Simulation summary

r2SCAN gives Zn in place of Ti at the (131) twin boundary in C54-phase TiSi<sub>2</sub> (solute loading 2.74 atoms nm⁻², a the shortest axis, c the longest) a minimum Zn-Si internuclear distance of 2.46 angstrom, a minimum Zn-Ti internuclear distance of 2.94 angstrom, a q<sub>Bader</sub>(Zn solute) of 0.21 e and an expansion normal to the boundary relative to the clean boundary of 0.08 angstrom.